DFT-PBEsol gives CoB (Pnma) (under +1.5% shear between [100] and [010]) a computed band-gap energy of 0.00 eV. In the lab, unstrained CoB (Pnma) shows a band gap of 0 eV (a metal, no gap).

HISS gives Y3Hg4Al2 (C2/m) a computed band-gap energy of 0.00 eV.